Calculated properties

ordered BaSe$_{0.75}$S$_{0.25}$ (Pm$\bar{3}$m, no. 221) by DFT (PBE) => cell volume per atom 36.0 Å^3/atom
ordered Zn$_{0.75}$Cd$_{0.25}$Te (P$\bar{4}$3m, no. 215) by B3LYP (remark: doubtful: it includes the strain energy of another functional's geometry) => mixing enthalpy with respect to F$\bar{4}$3m CdTe and F$\bar{4}$3m ZnTe 9.626 meV per atom
TiNbSi4 (F222), (110) surface, 4.1 Å film by DFT (PBE) (remark: doubtful: it includes the strain energy of another functional's geometry) => surface formation energy 1.89 J/m2
B2 RuTi, (110) slab, 8.6-Å-thick slab by DFT (PBEsol) => surface formation energy 2.83 J/m2